Calculations on K4EuP2S8 (space group Ibam) with r2SCAN+rVV10 shifted to the HSE06 gap yield a refractive index at 589 nm (along a) of 2.01, a refractive index at 589 nm (along b) of 2.08 and a refractive index at 589 nm (along c) of 2.05.
With r2SCAN+rVV10 shifted to the HSE06 gap, we obtain for tantalum(IV) chloride (space group C2/m, no. 12) a refractive index at 589 nm (nearly perpendicular to the bc plane) of 2.01, a refractive index at 589 nm (at 6° from c) of 2.36 and a refractive index at 589 nm (along b) of 2.46.